r²SCAN+rVV10 run on S-adsorbed Mo(110) (θ = 3.6 S/nm², initially adsorbate-free surface), reaction H2S(g) → S(surface) + H2(g), surface area of 0.84 nm² per cell (remark: this method missed its lab check) finished: avg. reaction energy, zero to current coverage = -3.31 eV